{"formula": "TaLi5O5", "sg": "#12", "case": "+1.5% strain applied along the [100] axis", "xc": "PET-MAD-S 1.6 (machine-learned potential)", "elastic strain energy [meV per atom]": 1.043, "uniaxial stress (tension positive) [GPa]": 2.288}
{"formula": "W3GeSi5", "sg": "#44", "case": "+0.8% biaxial strain parallel to (001)", "xc": "PBE", "elastic strain energy [meV per atom]": 2.542, "⟨σ_∥⟩ (tension positive) [GPa]": 3.745}
{"formula": "ordered W0.875Mo0.125", "sg": "#115", "case": "+3% [110] uniaxial strain, lateral dimensions fixed", "xc": "PET-OMat-S (machine-learned potential)", "elastic strain energy [meV per atom]": 19.34, "uniaxial stress (tension positive) [GPa]": 12.15}
{"formula": "Hf3Nb3Al2C4", "sg": "P3m1", "xc": "r2SCAN", "density of states within about 0.4 eV of the Fermi energy [states/eV per atom]": 0.305}